Calculated properties

crystal, symmetry, case, method, remark, result
h-BN, P63/mmc, "Al on B's site next to B on N's site, at the measured lattice, charge +1, spin 1/2, about Cs symmetry, nucleus: B with 2 N at 1.40 to 1.46 Å and 1 B at 1.60 Å, 1.6 Å from the atom with the most spin, mean of 2 alike", HSE06, in a test radical the isotropic part was over 25% off the all-electron value, principal ¹¹B hyperfine coupling constant of smallest magnitude -15.4 MHz; boron-11 HFC principal value (second largest in magnitude) -21.6 MHz; largest-magnitude principal value of the ¹¹B hyperfine tensor -23.9 MHz; core-polarization correction to the ¹¹B Fermi-contact hyperfine coupling 0.49 MHz
4H-carborundum, -, "lanthanum replacing carbon (LaC), 4H stacking, hexagonal C position, Q = +3, La relaxed off-centre, free-carrier scattering not included, orientation-averaged", r2SCAN + T-matrix and Boltzmann transport, this method missed its lab check on dopants that give free carriers; the defect's scattering is probably a little low, defect density required to reduce the lattice thermal conductivity by 10% at 300 K 1e+18 cm⁻³; defect density required to reduce the lattice thermal conductivity by 50% at 300 K 1.8e+19 cm⁻³